Q: What does HSE12s give for NbVB$_2$ (space group I4$_1$md) (remark: doubtful: it includes the strain energy of another functional's geometry)?
A: The energy of mixing from VB and NbB in the I41/amd structure is 54.05 meV/atom.

Q: What does GAM give for NbV$_7$B$_8$ (space group C2) (remark: doubtful: it includes the strain energy of another functional's geometry)?
A: The energy of mixing from VB and NbB in the I41/amd structure is 35.20 meV/atom.